Simulation summary

| Formula | Symmetry | Functional | Remark | Maximum zone-center phonon frequency (no LO-TO splitting) [cm^-1] |
|---|---|---|---|---|
| La2PdCu | P4/mmm, #123 | PBEsol | without LO-TO splitting | 112 |